DFT results

compound; symmetry; system; theory; remark; result
elementary step MoCl4* + B* ⟶ MoCl3* + BCl* on B-precovered Mo(110) at 23.2 B per nm²; -; 1.12 nm² cell; harmonic transition-state theory on RPBE//rev-vdW-DF2; "an adsorbed state may be short-lived; the barrier may be too high, as the path starts above the reactants' lowest state; may be too fast, as any rise to the separated fragments isn't counted"; "log10 k_fwd (s⁻¹ per site, unit coverages) at 200 °C 3.0; log10 k_fwd (s⁻¹ per site, unit coverages) at 300 °C 4.8; log10 k_fwd (s⁻¹ per site, unit coverages) at 400 °C 6.1"
surface reaction Al(N(CH3)2)3F(ads) → Al(N(CH3)2)2F(ads) + N(CH3)2(ads) on aluminum-terminated RuAl(100); -; -; rev-vdW-DF2; this method puts whole depositions too far uphill; surface reaction energy ΔE, each adsorbate in its own cell -0.35 eV
amorphous InGaZnO4 cooled from the melt at 3 K/ps; -; "In atom (with a share of the trapped electrons; neighbours O at 2.17, 2.20 and 2.31 Å; nearest metal In at 3.01 Å; 1.66 Å from the defect) at an O vacancy (charge 0; the missing O was bonded to 3 In; nearest metals In at 1.7 Å, In at 2.1 Å, In at 2.4 Å, Ga at 2.9 Å and Ga at 3.5 Å)"; HSE06 on r2SCAN geometries; "such values missed their lab check, which had only other elements; a learned potential made the glass"; "¹¹⁵In quadrupolar coupling constant C_Q -430 MHz; asymmetry η_Q of the quadrupole coupling tensor 0.37"
hydroxylated monoclinic ZrO2(-111) surface with a bridging OH density of 4.5 nm⁻²; -; reaction OH* + aniline → NHPh* + H2O (surface group's replacement), 1.33 nm² cell; rev-vdW-DF2//r2SCAN+rVV10; "not checked against measurements; the product isn't quite the equation's"; "reaction energy from separated reactants to separated products 0.13 eV; reaction energy to the adsorbed product state, referenced to the separated reactants, before desorption -0.99 eV; desorption energy E_des (gaseous product) 1.11 eV"
amorphous SiO2 with 4.1×10¹⁴ OH/cm²; -; "reaction [CHO2]* + HfCl4 → Cl* + [CHO2]HfCl3 at a full inhibitor layer of HCOOH (bound by HCOOH + OH* → CHO2* + H2O; 4.1 per nm²), less one molecule per cell,, 1.45 nm² cell, gas at 10 Pa"; transition-state theory on rev-vdW-DF2//r2SCAN+rVV10; "not checked against measurements; an unconfirmed saddle; one patch of a glass that a learned potential made; the slab has a lower form; with estimated vibrations"; "base-10 logarithm of the per-site net rate in s⁻¹ at 150 °C, assuming no competing reactions 0.8; base-10 logarithm of the per-site net rate in s⁻¹ at 250 °C, assuming no competing reactions 0.4; base-10 logarithm of the per-site net rate in s⁻¹ at 350 °C, assuming no competing reactions 0.3"
Si(100)-(2×1):H,OH in which every dimer carries one OH and one H and every OH sits on the same side of the row; -; etch step (*Si)2(*SiH)Si(OH) + HBr(g) → (*Si)2(*SiH)SiBr + H2O(g) (HBr replacing OH), 1.18 nm² cell; ωB97M-V//r2SCAN+rVV10; not checked against measurements; "E_ads of the reactant prior to reaction (more negative = stronger binding) -0.38 eV; reaction energy from the separated reactants to the separated products -0.29 eV; reaction energy to the adsorbed products, referenced to the separated reactants, excluding desorption -0.68 eV; desorption energy of the product molecule 0.39 eV"
TS for the abstraction IrH(CO)4 + OH → Ir(CO)4 + H2O in the gas phase; -; doublet path; ωB97X-D3(BJ); -; "breaking iridium–hydrogen bond distance 1.63 Å; Ir-H Mayer bond order (breaking bond) 0.69; interatomic distance R(O-H) of the incipient bond 1.96 Å; Mayer's bond order for the nascent oxygen-hydrogen bond 0.05"
monoclinic (P21/c) HfO2 with Ba on 3.12% of the cation sites and compensating vacancies on 1.56% of the O sites; -; clamped to the polar phase's (111) plane at +3% biaxial strain, in its own lowest orientation, one quasi-random Hf31BaO63 cell; HSE06 on r2SCAN+rVV10 geometries; not checked against measurements; "shift of the highest occupied level from its position in the polar Pca2_1 film, using anion alignment -0.01 eV; CBM position referenced to the CBM of the polar Pca21 film, using anion alignment -0.04 eV"
reaction Ru(EtCp)2(g) + 37/3 O3(g) → Ru(s) + 14 CO2(g) + 9 H2O(g); -; -; r2SCAN+rVV10//rev-vdW-DF2; this method missed its lab check, putting depositions too far uphill; "reaction energy (electronic) -97.48 eV; reaction free energy at 200 °C with each gas at 1 bar -103.47 eV; reaction free energy at 300 °C with each gas at 1 bar -104.82 eV; reaction free energy at 400 °C with each gas at 1 bar -106.15 eV"
a free-standing (001) film of 6 cation layers cut from polar orthorhombic (Pca21) Hf0.5Zr0.5O2; -; polar axis c, Hf and Zr in alternate planes, with 1 × (O added as a peroxide) on each face per 26 Å² cell, faces named by its polarization as cut; r2SCAN+rVV10; "not checked against measurements; the film left that phase as it relaxed, and what it became depends on the search; rough, as the bare film leaves this phase"; peroxide formation energy per added O, referenced to the clean slab and O2 (negative = exothermic) -0.194 eV
amorphous Al2O3 with 7.2 OH per nm²; -; reaction O-H* + hexyne → O-(hexyne·H)* (hexyne = 3-hexyne), 1.11 nm² cell; HSE06-D3(BJ)//r2SCAN+rVV10; "not checked against measurements; includes a surface proton's move; one patch of a glass that a learned potential made; the slab has a lower form"; annealed-surface reaction energy, separated reactants to adsorbed products -0.74 eV
germanium-I; -; Mg interstitial defect (Mg_i), charge +2; r2SCAN + T-matrix; not checked against measurements; ν_res for phonon scattering 4.5 THz
wurtzite Al0.67Sc0.33N co-doped with Ti on 4.17% of cation sites and C on 4.17% of anion sites; -; stress-free, one quasi-random Al30Sc16Ti2C2N46 cell, single domain; DFT (r2SCAN); the same calculation in r2SCAN+rVV10 missed its lab check; "d33 piezoelectric coefficient 23.4 pm/V; d31 piezoelectric coefficient -8.2 pm/V; d15 piezoelectric coefficient -1.9 pm/V; thin-film piezoelectric coefficient d33,f along c, substrate-clamped 12.78 pm/V"
gaseous Cu(acac)(OH2); -; name: (acetylacetonato)(aqua)copper; ωB97M-V without VV10//ωB97X-D3(BJ); not checked against measurements; average static electronic dipole polarizability 15.3 Å³
amorphous TiO2 with 4.1 OH per nm²; -; "reaction O-[C5H13O2Si]* + Hf(NMe2)4 → O-Hf(NMe2)3* + [C5H13O2Si]NMe2 (Hf(NMe2)4 = tetrakis(dimethylamido)hafnium) at a full inhibitor layer of trimethoxy(propyl)silane (bound by Si(nPr)(OMe)3 + H* → SiC5H13O2* + CH4O; 2.0 per nm²), 1.46 nm² cell"; optB88-vdW//r2SCAN+rVV10; "not checked against measurements; one patch of a glass that a learned potential made"; reaction energy to the adsorbed products, relative to the separated reactants -1.35 eV
NH2/NH-terminated amorphous Si3N4 (4.3 NH2/nm², 4.3 NH/nm²); -; "reaction Mo(NMe2)4 → MoC8H24N4* (in which the surface's N-Si bond parts; Mo(NMe2)4 = tetrakis(dimethylamido)molybdenum), 1.16 nm² cell, gas at 10 Pa"; transition-state theory on optB88-vdW//r2SCAN+rVV10; "r2SCAN+rVV10 missed its lab check on sticking probabilities; a structure isn't fully relaxed; its edge-sharing tetrahedra may be unusually reactive; one patch of a glass that a learned potential made; the adsorbed and transition states count from slightly different forms of the surface; the slab has a lower form; with estimated vibrations"; log10(k/s⁻¹) from the adsorbed state at 250 °C -2.5
aq. reaction producing NH3 + Ti(OH)3(OOH) from H2O2 + Ti(OH)3(NH2); -; undissociated molecules at 1 mol/L in pure water, no explicit solvent; LC-ωPBE-D3(BJ)/SMD//B3LYP-D4; checked against only a few measurements; free-energy change ΔG from reactants to products at 25 °C -6.2 kJ/mol
amorphous MoO3 with 4.1 OH/nm² (model of the native oxide on Mo); -; full inhibitor layer of butanal (bound by butanal → C4H8O*), 1.46 nm² cell, 4.8 molecules per nm²; ωB97M-V//r2SCAN+rVV10; "r2SCAN+rVV10 missed its lab check on layers' densities and losses; one patch of a glass that a learned potential made; some protons have moved; this layer may not form"; "layer-averaged reaction energy per molecule -0.56 eV; reaction energy for reinstating the most weakly bound molecule in the layer -0.31 eV"
O vacancy holding one H in amorphous Ga-Zn oxide (Ga:Zn = 1:5); -; charge 0, with H bonded to Zn at 1.65 Å, Zn at 1.79 Å, and 2.67 Å from the nearest O; DFT (r2SCAN); a learned potential made the glass; Bader charge of H -0.41 e
Al3Sc; Pm-3m; free-standing 1.3 nm diameter [100] nanowire, 32 atoms per repeat, as Al24Sc8, 300 K, current along the wire; PBEsol on rescaled r2SCAN geometries; not checked against measurements; "ballistic-limit conductance (chemical potential shift Δμ = -0.2 eV) 8.26 G₀; ballistic-limit conductance (chemical potential shift Δμ = -0.1 eV) 7.95 G₀; ballistic-limit conductance (chemical potential shift Δμ = +0.1 eV) 6.93 G₀; ballistic-limit conductance (chemical potential shift Δμ = +0.2 eV) 7.10 G₀"
splitting of MoO(OH)Br2* into MoOBr2* and OH* on the Mo3Si(110) surface with silicon as the outermost layer; -; -; rev-vdW-DF2; -; "TS Mo···O distance (bond cleavage) 2.96 Å; TS imaginary mode frequency with a frozen slab (absolute value) 121 cm^-1; net Bader charge on the adsorbate in the activated complex -2.37 e; ZPE correction to the forward barrier -0.03 eV"
a-InGaZnO (In:Ga:Zn = 2:2:1); -; "O atom (of a hydroxyl; neighbours In at 2.12 Å (which has 6 O), In at 2.25 Å (4 O), In at 2.43 Å (6 O); H at 0.969 Å; 0.97 Å from the defect) at interstitial H (charge -1; as a hydroxyl; nearest metals Ga at 2.7 Å, In at 2.7 Å, In at 2.8 Å, In at 2.9 Å and In at 3.1 Å)"; LAK on r2SCAN geometries; "such values missed their lab check; a learned potential made the glass; metals trap two of the electrons, and in HSE06 such forms are almost never as stable as charge +1"; "¹⁷O quadrupolar coupling constant C_Q -6.47 MHz; asymmetry η_Q of the quadrupole coupling tensor 0.29"
a-InGaZnO (In:Ga:Zn = 5:1:3); -; "O atom (bonded to 1 In, 1 Ga and 1 Zn; 3.23 Å from the defect) at interstitial H (charge +1; as a hydroxyl; nearest metals Ga at 2.4 Å, Zn at 2.5 Å, Zn at 2.6 Å, Zn at 3.1 Å and Ga at 3.2 Å)"; DFT (r2SCAN); "not checked against measurements; a learned potential made the glass; includes a lasting rearrangement of the glass; without the cell's charged background, about 0.2 eV higher per unit of positive charge; with the core hole its sign may differ"; "O 1s BE shift (initial state only) vs. mean O BE of the defect-free film 0.28 eV; O 1s binding energy shift without final-state effects, relative to the same atom in the absence of the defect -0.05 eV"
a-InGaZnO (In:Ga:Zn = 1:4:1); -; "O atom (bonded to 2 In and 1 Zn; to 2 In, 1 Ga and 1 Zn without the defect; 3.10 Å from the defect) at interstitial H (charge -1; as a hydroxyl; nearest metals Ga at 2.4 Å, Ga at 2.4 Å, Ga at 2.5 Å, In at 2.7 Å and In at 2.9 Å)"; HSE06 on r2SCAN geometries; "such values missed their lab check; a learned potential made the glass; metals trap two of the electrons, and in HSE06 such forms are almost never as stable as charge +1; includes a lasting rearrangement of the glass"; ¹⁷O quadrupolar coupling constant C_Q 5.06 MHz